Within GGA-PBEsol, La2PtCu [Amm2] (-3.6% biaxial strain in the (100) plane) is found to have a softest optical mode frequency at q = 0 (negative if unstable) of 69.89 cm⁻¹.
Cs2Ga2As2O [C2/m] (+4.5% shear strain between [100] and [010]) was studied in r2SCAN meta-GGA, where its softest optical mode frequency at q = 0 (negative if unstable) equals 48.88 cm⁻¹.
Within r2SCAN meta-GGA, orthorhombic AcAg2BS4 [I222, #23] (uniaxially strained by -3.6% along [100], zero transverse strain) is found to have a softest optical mode frequency at q = 0 (negative if unstable) of 31.18 cm⁻¹.
tetragonal PbSiN2 [I-42d, #122] (with the lattice vectors of CaSiN2) was studied in HSE06 hybrid DFT, where its softest optical mode frequency at q = 0 (negative if unstable) equals -258.4 cm⁻¹.
Within HSE06 hybrid DFT, NaBO2 [Cmc21] (-1.5% uniaxial strain along [010]) is found to have a softest optical mode frequency at q = 0 (negative if unstable) of 60.99 cm⁻¹.
tetragonal Al3N2P [I-4m2, #119] (with the lattice vectors of Ga3N2P) was studied in GGA-PBEsol, where its softest optical mode frequency at q = 0 (negative if unstable) equals 174.9 cm⁻¹.
cubic ZnCd2 [Fm-3m, #225] was studied in HSE06 hybrid DFT, where its softest optical mode frequency at q = 0 (negative if unstable) equals 91.86 cm⁻¹.
cubic magnesium hexafluorotitanate [Fm-3m, #225] was studied in GGA-PBEsol, where its softest optical mode frequency at q = 0 (negative if unstable) equals 17.81 cm⁻¹, its mean electronic dielectric constant ε∞ equals 2.231, its directionally averaged long-wavelength refractive index equals 1.494 and its linear birefringence (e-ray index minus o-ray index) equals 0.000.
KMg4P3 [R-3m] was studied in PET-MAD-S 1.6 (machine-learned potential), where its softest optical mode frequency at q = 0 (negative if unstable) equals 94.38 cm⁻¹.
monoclinic Sc2InYN4 [C2/m, #12] was studied in GGA-PBEsol, where its softest optical mode frequency at q = 0 (negative if unstable) equals 116.5 cm⁻¹.
Ge3As4 [I-43d] was studied in PET-OMat-S (machine-learned potential), where its softest optical mode frequency at q = 0 (negative if unstable) equals 14.87 cm⁻¹.
tetragonal Zn2SnSe4 [I-4, #82] was studied in GGA-PBEsol, where its softest optical mode frequency at q = 0 (negative if unstable) equals 67.95 cm⁻¹.
rhombohedral In3GaP3Sb [R3m, #160] was studied in MACE-MPA-0 (machine-learned potential), where its softest optical mode frequency at q = 0 (negative if unstable) equals 39.18 cm⁻¹.
monoclinic Zr2PbGeS6Se2 [Cm, #8] (pressure: 1.5 GPa) was studied in rVV10, where its softest optical mode frequency at q = 0 (negative if unstable) equals 32.67 cm⁻¹.
cubic Be4S3O [P-43m, #215] (with the lattice vectors of Be4Se3O) was studied in DFT-LDA, where its softest optical mode frequency at q = 0 (negative if unstable) equals 207.4 cm⁻¹, its mean electronic dielectric constant ε∞ equals 5.051, its directionally averaged long-wavelength refractive index equals 2.247 and its linear birefringence (e-ray index minus o-ray index) equals 0.000.
Within DFT-LDA, CaCu2SiS4 [I-42m] is found to have a softest optical mode frequency at q = 0 (negative if unstable) of 53.57 cm⁻¹.
monoclinic magnesium metagermanate [C2/m, #12] was studied in r2SCAN meta-GGA, where its softest optical mode frequency at q = 0 (negative if unstable) equals 109.2 cm⁻¹, its Tr(κL)/3 at 300 K equals 23.93 W m⁻¹ K⁻¹ and its direction-averaged lattice contribution to the thermal conductivity at 300 K with every element isotopically pure equals 24.96 W m⁻¹ K⁻¹.
tetragonal Sc4HfAg [P4/mmm, #123] was studied in GGA-PBEsol, where its softest optical mode frequency at q = 0 (negative if unstable) equals 53.98 cm⁻¹, its phonon contribution to the basal-plane electrical resistivity at 300 K equals 76.84 uOhm cm, its c-axis electron-phonon resistivity at 300 K equals 149.5 uOhm cm, its total EPC strength λ equals 0.750 and its electron mean free path at 300 K equals 1.820 nm.
Within GGA-PBEsol, La2Pt4ZnAg3 [C222] (-1% biaxial strain in the (100) plane) is found to have a softest optical mode frequency at q = 0 (negative if unstable) of 35.42 cm⁻¹.
monoclinic CuC4N2H4Cl2 [C2/m, #12] (pressure: 1.5 GPa) was studied in rVV10, where its softest optical mode frequency at q = 0 (negative if unstable) equals 100.5 cm⁻¹.
YMoN3 [Ama2] (+0.75% biaxial strain in the (010) plane) was studied in GGA-PBEsol, where its softest optical mode frequency at q = 0 (negative if unstable) equals 66.82 cm⁻¹.
monoclinic CoAgTe4 [P2/m, #10] (pressure: 1 GPa) was studied in DFT-LDA, where its softest optical mode frequency at q = 0 (negative if unstable) equals 71.50 cm⁻¹.
Within GGA-PBEsol, trigonal CaMg5P4 [P-3m1, #164] is found to have a softest optical mode frequency at q = 0 (negative if unstable) of 90.35 cm⁻¹, a mean electronic dielectric constant ε∞ of 8.753, a directionally averaged long-wavelength refractive index of 2.959 and a linear birefringence (e-ray index minus o-ray index) of 0.114.
tetragonal magnesium indium selenide [I-42m, #121] (+0.8% biaxial strain parallel to (110)) was studied in r2SCAN meta-GGA, where its softest optical mode frequency at q = 0 (negative if unstable) equals 65.00 cm⁻¹.
orthorhombic GaHBr [Immm, #71] was studied in r2SCAN meta-GGA, where its softest optical mode frequency at q = 0 (negative if unstable) equals 30.19 cm⁻¹, its mean electronic dielectric constant ε∞ equals 3.902 and its directionally averaged long-wavelength refractive index equals 1.975.
Within r2SCAN meta-GGA, orthorhombic SrPtO3 [Imma, #74] (-1% biaxial strain parallel to (100)) is found to have a softest optical mode frequency at q = 0 (negative if unstable) of 64.77 cm⁻¹.
D019 Ni3In (+4.5% biaxial strain parallel to (11-20)) was studied in PET-OMat-S (machine-learned potential), where its softest optical mode frequency at q = 0 (negative if unstable) equals 77.91 cm⁻¹.
In the lab, unstrained Hf (P63/mmc) shows an electron–phonon coupling constant of 0.34 (empirical, from tunnelling, Tc and specific heat). Within r2SCAN meta-GGA, alpha-hafnium (-1% biaxial strain parallel to (10-10)) is found to have a softest optical mode frequency at q = 0 (negative if unstable) of 87.54 cm⁻¹, a total EPC strength λ of 0.394 and an electron mean free path at 300 K of 5.455 nm.
WRu2 [P-1] was studied in HISS, where its softest optical mode frequency at q = 0 (negative if unstable) equals 51.08 cm⁻¹.
rhombohedral LiGeF3 [R3m, #160] was studied in GGA-PBEsol, where its softest optical mode frequency at q = 0 (negative if unstable) equals 128.5 cm⁻¹, its Tr(κL)/3 at 300 K equals 1.922 W m⁻¹ K⁻¹, its in-plane (⊥ c) lattice thermal conductivity at 300 K equals 2.125 W m⁻¹ K⁻¹, its c-axis phonon thermal conductivity κph at T = 300 K equals 1.517 W m⁻¹ K⁻¹ and its direction-averaged lattice contribution to the thermal conductivity at 300 K with every element isotopically pure equals 1.930 W m⁻¹ K⁻¹.
monoclinic arsenic sulfoiodide [P21/m, #11] was studied in PBEsol+D3, where its softest optical mode frequency at q = 0 (negative if unstable) equals 72.76 cm⁻¹.
Within GGA-PBEsol, tetragonal zinc tungstate [I41/a, #88] (remark: doubtful: it relaxed to a cell whose proportions differ from the given one's by over 8%) is found to have a softest optical mode frequency at q = 0 (negative if unstable) of -92.54 cm⁻¹.